At the detailed balance with unit sticking on r2SCAN+rVV10//rev-vdW-DF2 level, Al(N(CH3)2)2I adsorbed on Al-terminated D023-ZrAl3(110) (remark: the same calculation in rev-vdW-DF2 missed its lab check on binding energies; some starts fell apart, so it may be short-lived) shows a log10 of the rate constant for desorption in s⁻¹ at 200 °C of -13.7, a log10 of the rate constant for desorption in s⁻¹ at 300 °C of -7.9 and a log10 of the rate constant for desorption in s⁻¹ at 400 °C of -3.8.
At the detailed balance with unit sticking on r2SCAN+rVV10//rev-vdW-DF2 level, Rh(cod)Cp adsorbed on Rh(100) (cod: 1,5-cyclooctadiene) (remark: the same calculation in rev-vdW-DF2 missed its lab check on binding energies) shows a log10 of the rate constant for desorption in s⁻¹ at 200 °C of -8.0, a log10 of the rate constant for desorption in s⁻¹ at 300 °C of -3.6 and a log10 of the rate constant for desorption in s⁻¹ at 400 °C of -0.5.
At the detailed balance with unit sticking on optB88-vdW//rev-vdW-DF2 level, AlI on Al-terminated Ni2Al3(10-11) (remark: the same calculation in rev-vdW-DF2 missed its lab check on binding energies) shows a log10 of the rate constant for desorption in s⁻¹ at 200 °C of -7.6, a log10 of the rate constant for desorption in s⁻¹ at 300 °C of -3.5 and a log10 of the rate constant for desorption in s⁻¹ at 400 °C of -0.6.